DFT results

When a (11-20) slab of Ni-Cu-Al compound Ni2Cu2Al3 (#160) (4.0 Å thin film) is calculated with AM05 (remark: doubtful: it includes the strain energy of another functional's geometry), the specific surface energy is 1.88 J/m².
When Al(Ni)^{×} in Ni-Al compound NiAl5 (#140) (48-atom supercell) is calculated with r²SCAN, the mean outward relaxation of the nearest neighbours around the defect is 0.105 Å and the maximum host-atom displacement is 0.109 Å.
When the magnesium lanthanum copper phosphide MgLaCuP2 (#156) is calculated with GGA-PBEsol, the computed lowest direct band-gap energy E_dir is 1.143 eV.
We ran SOGGA on a (100) slab of strontium vanadium oxide SrV3O8 (#12) (4.3 Å thin film) (remark: doubtful: it includes the strain energy of another functional's geometry) and found that its specific surface energy is 1.44 J/m².
We ran HSE06 on SrCaCd2P3 (Cm) and found that its E_mix (ref. Sr2Cd2P3 and Ca2Cd2P3, both C2/m) is 6.352 meV per atom.
We ran rev-vdW-DF2 on the hafnium zirconium niobium sulfide HfZr2NbS8 (#12) and found that its ΔEf is -1.56 eV per atom.
When Cr(Y) in zircon-type yttrium orthovanadate (1-in-8 replacement) is calculated with mTASK, the net spin magnetisation per cell is 3 μ_B and the largest single-site spin moment (m_max) is 3.134 μ_B.
We ran RS-DDH on O(i)^{×} in cesium potassium sulfide CsKS (#129) (24-atom supercell) and found that its computed largest energy gap near the Fermi level is 4.264 eV and its computed energy separation between the highest filled and lowest empty states is 4.264 eV.
We ran r²SCAN on a (11-20) slab of Pt-Ag-Cu-Al compound PtAgCu5Al (#160) (6.2 Å thin film) and found that its specific surface energy is 1.42 J/m².
When a (010) film of Pd8AgZn2 (about 10 Å thick (on the ordered crystal's own axes), with Au for the outermost Pd) is calculated with r²SCAN, the work function is 5.01 eV.
When a (001) slab of Co-Cu-Al compound CoCu2Al4 (#12) (8.0 Å thin film) is calculated with HISS, the work function is 3.94 eV.
We ran r2SCAN+rVV10 on the cadmium tin zinc oxide Cd2Sn3ZnO6 (#8) and found that its computed largest energy gap near the Fermi level is 0.577 eV and its computed energy separation between the highest filled and lowest empty states is 0.031 eV.
When a (110) slab of V-W-Mo-Ru compound VWMoRu (#216) (4.3 Å thin film) is calculated with r2SCAN+SOC, the DOS within ~0.2 eV of EF is 0.894 states/eV per atom.
We ran HSE06 on N substituting for B in Mg2TiIr5B2 (P4/mbm) (1 in 8) and found that its DOS within ~0.4 eV of EF is 0.120 states/eV per atom.
When a (001) slab of vanadium nickel germanide VNiGe (#11) (6.7 Å thin film) is calculated with PET-OMat-S (machine-learned potential), the specific surface energy is 1.20 J/m².
We ran r²SCAN on a (010) slab of CKN6O2 (#2) (12.1 Å thin film) and found that its E_vac − E_CBM is 3.29 eV.
We ran r²SCAN on the (11-20) surface of 1T-PdSe2 (P-3m1) (9.4 Å film) and found that its average distance from each atom to its closest neighbor is 2.444 Å, its distance between the top and bottom atomic planes of the slab is 7.083 Å and its minimum nearest-neighbour distance is 2.409 Å.
We ran r2SCAN+D3(BJ) on the zirconium nickel telluride ZrNi2Te3 (#11) and found that its mass density is 6.955 g/cm³, its average distance from each atom to its closest neighbor is 2.561 Å, its a-axis length is 7.308 Å, its b is 3.891 Å, its c-axis lattice parameter is 10.22 Å and its conventional unit cell angle β is 103.7 deg.
Measurements on KBr (Fm-3m) find an ionisation energy of 8.37 eV (photoelectric threshold). When a (001) slab of rock salt potassium bromide (#225) (19.7 Å thin film) is calculated with HSE06, the E_vac − E_VBM is 6.80 eV.
We ran GAM on a (010) slab of NaPSe3 (#12) (11.5 Å thin film) and found that its E_vac − E_VBM is 4.37 eV.
We ran GGA-PBEsol on the barium indium lead phosphide Ba2InPbP (#11) and found that its DOS within ~0.2 eV of EF is 0.152 states/eV per atom, its Voigt–Reuss–Hill shear modulus is 12.57 GPa, its Young's modulus E in the Hill approximation is 31.27 GPa, its ν_VRH is 0.244, its vL (polycrystal) is 2.526 km s⁻¹ and its transverse acoustic velocity vT in polycrystalline form is 1.470 km s⁻¹.
When a two-dimensional crystal of Mo2S5SeTi (#8) (1 layer thick) is calculated with HISS (remark: doubtful: this k-mesh is coarse for a metal), the E_vac − E_CBM is 5.85 eV.
We ran r²SCAN on Be substituting for Mg in Mg3N2 (Ia-3) (1 in 24) and found that its energy of substitution is 0.60 eV.
When H(i)^{×} in magnesium zinc oxide MgZn6O7 (#160) (42-atom supercell) is calculated with BLYP (remark: doubtful), the computed largest energy gap near the Fermi level is 0.711 eV.